- substitutional O at the N site of the Σ5 (310)[001] CSL symmetric tilt boundary in rock-salt TiN, solute coverage of one atom per 0.57 nm²: RPBE (remark: not checked against measurements) Rice-Wang change in work of separation per solute atom, solute left in its as-cleaved position (negative if embrittling) 0.36 eV
- S at the (11-22)[1-100] symmetric tilt grain boundary of hcp Ru, solute coverage of one atom per 0.95 nm²: PBEsol (remark: only its sign in r2SCAN was checked against measurements) Rice-Wang change in work of separation per solute atom, solute left in its as-cleaved position (negative if embrittling) -3.03 eV
- manganese substituting for ruthenium at the Σ9 (221)[1-10] symmetric tilt grain boundary in CsCl-type RuAl, solute coverage of one atom per 0.80 nm²: r2SCAN (remark: not checked against measurements; the fracture surfaces are metastable) change in ideal work of separation per segregant atom, Rice-Wang thermodynamic model, segregant at its most favourable site on either fracture surface (negative if embrittling) -0.89 eV, change in work of separation per unit area (solute at its most stable site on either fracture surface) -0.18 J m⁻², segregation energy at the free surface for the solute in its preferred site on either fracture surface, zero at a substitutional site in bulk RuAl (negative = segregates) -1.23 eV
- Co replacing Al at the θ-CuAl2(001)/WC-type TaN(0001) coincidence interface (Al-terminated CuAl2, N-terminated TaN), 1.08 nm² of interface per solute atom, surface cell ratio 3:15, relative rotation 15°, residual TaN strain 0.1% / -3.7%: r2SCAN (remark: this method missed its lab check; an idealized interface, with no sites tried inside the TaN; may depend strongly on the coverage; the conductor would break within itself first; the fracture surfaces are metastable) Rice-Wang change in work of separation per solute atom, solute on the CuAl2 fracture surface (negative if embrittling) -0.82 eV, W_sep(segregated) − W_sep(clean) per unit area, solute on the CuAl2 fracture surface -0.12 J m⁻²
- W at the Cu(111)‖3C-SiC(111) coincidence interface, SiC being Si-terminated, 0.72 nm² of interface per solute atom, surface cell ratio 13:9, relative rotation 13.9°, residual SiC strain -1.4% / -1.4%: r2SCAN (remark: this method missed its lab check; an idealized interface, with no sites tried inside the SiC; the conductor would break within itself first; includes a transfer of charge that parted faces wouldn't have) Rice-Wang change in work of separation per solute atom, solute on the SiC fracture surface (negative if embrittling) 1.31 eV, W_sep(segregated) − W_sep(clean) per unit area, solute on the SiC fracture surface 0.29 J m⁻²
- Rh at the Σ13 (510)[001] symmetric tilt grain boundary in bcc Mo, one solute atom per 0.76 nm²: r2SCAN (remark: only its sign was checked against measurements) Rice-Wang change in work of separation per solute atom, solute left in its as-cleaved position (negative if embrittling) -0.66 eV, Δ(2γ_int), solute left at its as-cleaved site -0.14 J m⁻²
- O in an interstitial site of the (112) symmetric tilt grain boundary about [1-10] in C11b WSi2, solute coverage of one atom per 0.82 nm²: r2SCAN (remark: not checked against measurements) Rice-Wang change in work of separation per solute atom, solute left in its as-cleaved position (negative if embrittling) -1.86 eV, Δ(2γ_int), solute left at its as-cleaved site -0.36 J m⁻², interstitial free-surface segregation energy relative to bulk WSi2, solute left where the cleavage places it (negative when bound) -3.90 eV
- Sc at the coincidence interface of Cu(111) with Ru(0001), one solute atom per 0.72 nm², matched at 13:12 surface cells, rotated by 16.1°, Ru strained by -2.7% and -2.7%: RPBE (remark: the same calculation in r2SCAN missed its lab check; an idealized interface, with no sites tried inside the Ru; the conductor would break within itself first) Rice-Wang embrittlement energy per solute atom, signed negative for embrittlers and positive for cohesion enhancers, solute ending up on the Cu fracture surface 0.42 eV
- Co impurity at the coincidence-matched Rh(111)/Ta(110) (bcc) heterointerface, areal solute density 1/0.75 nm⁻², commensurate 6:5 surface cells, θ = 19.5°, ε(Ta) = -0.4%, -2.4%: RPBE (remark: the same calculation in r2SCAN missed its lab check; an idealized interface, with no sites tried inside the Ta; the conductor would break within itself first) Rice-Wang embrittlement energy per solute atom, signed negative for embrittlers and positive for cohesion enhancers, solute ending up on the Ta fracture surface -0.09 eV
- Co substituting for Mo at the coincidence interface of tetragonal MoSi2(110) with Ti-terminated TiN(111), one solute atom per 0.71 nm², matched at 4:9 surface cells, rotated by 0.1°, TiN strained by 0.9% and 0.6%: r2SCAN (remark: this method missed its lab check; an idealized interface, with no sites tried inside the TiN; the conductor would break within itself first) Rice-Wang change in work of separation per solute atom, solute on the MoSi2 fracture surface (negative if embrittling) -0.54 eV, W_sep(segregated) − W_sep(clean) per unit area, solute on the MoSi2 fracture surface -0.12 J m⁻²
- P substituting for Al at the coincidence interface of RuAl(110) with Ta-terminated WC-type TaN(0001), one solute atom per 1.51 nm², matched at 6:10 surface cells, rotated by 24.7°, TaN strained by 1.6% and -0.5%: PBEsol (remark: the same calculation in r2SCAN missed its lab check; an idealized interface, with no sites tried inside the TaN; the conductor would break within itself first) Rice-Wang change in work of separation per solute atom, solute on the RuAl fracture surface (negative if embrittling) -0.01 eV
- Zr at the coincidence boundary between Cu (001) and TiN (001), 0.83 nm² of interface per solute atom, surface cell ratio 13:9, relative rotation 33.7°, residual TiN strain 1.5% / 1.5%: PBEsol (remark: the same calculation in r2SCAN missed its lab check; an idealized interface, with no sites tried inside the TiN) Rice-Wang change in work of separation per solute atom, solute on the TiN fracture surface (negative if embrittling) 3.50 eV